1. Sc₂Ru₄GaAl (space group P4/mmm), Cd_Ga, sublattice concentration 1/4: r²SCAN mean density of states in a window of roughly ±0.4 eV centred on EF 0.962 states/eV per atom
2. Co₄Ga₃Ge (space group R3), Sb_Ge, sublattice concentration 1/4: GGA-PBEsol (remark: doubtful: two programs disagree under PBEsol) net spin magnetization integrated over the cell 8.683 μ_B
3. Pt3B (space group P2221): r2SCAN+SOC mean density of states in a window of roughly ±0.4 eV centred on EF 0.463 states/eV per atom
4. CaCuAs (space group I4₁md), (110) face, film thickness 7.2 Å: DFT-LDA valence band maximum below the vacuum level 4.24 eV